DFT results

1. near-interfacial O_i defect in an a-HfO2/a-In3GaZn2O8 stack, 0.9 Å into the amorphous HfO2 from interface 1, bonded to 2 Hf + 1 O at charge +1, bonded to 1 Hf + 1 In + 1 Zn at charge -2: TASK (remark: one site in one model; shallow levels aren't counted) stable charge state q at EF = EV (amorphous In3GaZn2O8) 1 e, stable charge state at the CBM of amorphous In3GaZn2O8 -2 e